Task: estimate the ωB97X-D3(BJ) result for the product complex of the gas-phase protolysis Ni(CH2CHCH2)Cp + CH3CH2OH → Ni(CH3CH2O)Cp + CH3CHCH2 (singlet).
Answer: nickel–carbon distance for the bond that the reaction cleaves 2.03 Å, MBO of the Ni–C bond that breaks in the reaction 1.20, hydrogen–oxygen distance for the bond that the reaction cleaves 4.16 Å, MBO of the H–O bond that breaks in the reaction 0.00, Ni–O distance (bond formed in the reaction) 1.83 Å and Mayer bond order for the nickel–oxygen bond established in the course of the reaction 0.79